Simulation summary

Compound; Space group; Functional; Remark; Top optical phonon [cm⁻¹]
NiPtIrHf; Pmmm, orthorhombic; PBEsol; without LO-TO splitting; 208